## tetragonal CaO6SrTi2 (#121), under +4.5% shear between [100] and [001]
vdW-DF2 results
remark: doubtful
hole mass (harmonic mean over directions): 2.354 m_e

## monoclinic CoMo2S4 (#12), (010) plane strained biaxially by +2%
DFT (r2SCAN) results
density of states within about 0.2 eV of the Fermi level: 0.350 states/eV per atom

## monoclinic HfO8Ti3 (#12), (100) plane strained biaxially by +3%
DFT (PBEsol) results
volume: 11.1 Å³/atom

## trigonal C2GaV (#156)
DFT (r2SCAN) results
remark: doubtful: it relaxed to a cell whose proportions differ from the given one's by over 8%
volume: 12.0 Å³/atom